First-principles data

With DFT-PBEsol, we obtain for the band of the antisymmetric C-H stretch of CH2 bonded to two C (mixed with the antisymmetric C-H stretch of CH2 bonded to C and Si; antisymmetric C-H stretch of CH3 bonded to C; one mode per cell) at the reacting site after the step O-H* + O-Si(nPr)Cl2* → (O)2Si(nPr)Cl* + HCl (earlier: Si(nPr)Cl3 binds at O-H and loses Cl as HCl) on amorphous SiO2 with 4.1 OH per nm² (1.5 nm² cell) (remark: not checked against measurements; one small patch, and a learned potential made the glass; the product may have lower forms; rough, from few k-points) an integrated IR absorption intensity per cell, summed over both in-plane polarisations of 0.6 km/mol.